cubic LiMoOsAl (space group F-43m)
functional: PBEsol+DMFT
largest paramagnetic-state d-shell local moment at long times: 0.000 μB
max. d-shell μ_inst: 1.746 μB
quasiparticle mass enhancement: 1.059

TaMoB2 (space group Amm2)
functional: PBEsol+DMFT
largest paramagnetic-state d-shell local moment at long times: 0.090 μB
max. d-shell μ_inst: 1.705 μB
quasiparticle mass enhancement: 1.044

monoclinic Mg₂MnI₆ (space group C2/m)
functional: PBEsol+DMFT
largest paramagnetic-state d-shell local moment at long times: 4.871 μB
max. d-shell μ_inst: 4.884 μB

orthorhombic HfNbCN (space group Pmma)
functional: PBEsol+DMFT
largest paramagnetic-state d-shell local moment at long times: 0.065 μB
max. d-shell μ_inst: 1.621 μB
quasiparticle mass enhancement: 1.051

monoclinic ZrTiWSi₆ (space group P2)
functional: PBEsol+DMFT
largest paramagnetic-state d-shell local moment at long times: 0.062 μB
max. d-shell μ_inst: 1.628 μB
quasiparticle mass enhancement: 1.041

tetragonal LaNi₂Ge₂ (space group I4/mmm)
functional: PBEsol+DMFT
largest paramagnetic-state d-shell local moment at long times: 0.096 μB
max. d-shell μ_inst: 0.999 μB
quasiparticle mass enhancement: 1.255

orthorhombic TiV₂SiC₄ (space group Pmm2)
functional: PBEsol+DMFT
largest paramagnetic-state d-shell local moment at long times: 0.128 μB
max. d-shell μ_inst: 1.673 μB
quasiparticle mass enhancement: 1.144

MnCu2Al3 (space group Cmmm)
functional: PBEsol+DMFT
largest paramagnetic-state d-shell local moment at long times: 1.673 μB
max. d-shell μ_inst: 2.411 μB

tetragonal Rh₂PdZn₃ (space group P4/mmm), -0.5% isotropic strain within the (100) plane
functional: PBEsol+DMFT
largest paramagnetic-state d-shell local moment at long times: 0.065 μB
max. d-shell μ_inst: 1.041 μB
quasiparticle mass enhancement: 1.126

rhombohedral Zn₂TiSnO₆ (space group R3)
functional: PBEsol+DMFT
largest paramagnetic-state d-shell local moment at long times: 0.027 μB
max. d-shell μ_inst: 1.160 μB

TaWV2P4 (space group Fmm2)
functional: PBEsol+DMFT
largest paramagnetic-state d-shell local moment at long times: 0.168 μB
max. d-shell μ_inst: 1.832 μB
quasiparticle mass enhancement: 1.168

Hf2PdIn (space group P4/mmm), on the lattice of Hf2CuIn
functional: PBEsol+DMFT
largest paramagnetic-state d-shell local moment at long times: 0.020 μB
max. d-shell μ_inst: 0.822 μB
quasiparticle mass enhancement: 1.005